formula, symmetry, functional, remark, result
Y4PdPt3, Pmm2, DFT (r2SCAN), -, free-carrier plasma frequency 4.49 eV; Fermi-surface rms average of v_F 5.15 ×10⁵ m/s; product of resistivity and mean free path 13.5 ×10⁻¹⁶ Ω m²; min. plasma freq. 3.14 eV; largest principal value of ω_p 5.32 eV; electrical resistivity times electron mean free path (ρ·λ) for transport along the best axis 9.85 ×10⁻¹⁶ Ω m²
triclinic C18H22Cl4N6O4Pt, P-1, r2SCAN+rVV10, -, average Bader volume per Pt atom 13.8 Å^3; average Bader volume per C atom 9.4 Å^3; average Bader volume per O atom 16.0 Å^3; average Bader volume per N atom 11.5 Å^3; average Bader volume per H atom 5.7 Å^3; average Bader volume per Cl atom 30.7 Å^3
tetragonal CaPdAu5, I-4m2, DFT (r2SCAN), -, N_3d(E_F) of Ca in states/(eV·Ca atom) 0.14; N_4d(E_F) of Pd in states/(eV·Pd atom) 0.25; N_5d(E_F) of Au in states/(eV·Au atom) 0.085
orthorhombic HoNiC2, Amm2, DFT (r2SCAN), "metallic, and in good metals electrons carry most of the heat", electronic thermal conductivity from the Wiedemann–Franz law at 300 K 10 W/m·K; B/G 1.60; longitudinal sound velocity v_L 6.05 km s⁻¹; shear sound velocity 3.53 km s⁻¹; mean sound velocity v_m 3.92 km s⁻¹; Debye characteristic temperature 511 K; minimal lattice thermal conductivity (k_min) 1.4 W/m·K